Simulation summary

compound  symmetry  theory  remark  mean electron mass [m_e]
CsRb$_3$S$_2$  P$\bar{4}$m2, #115  WC  -  0.34
tetragonal scheelite lutetium niobate  -  TASK  doubtful  2.54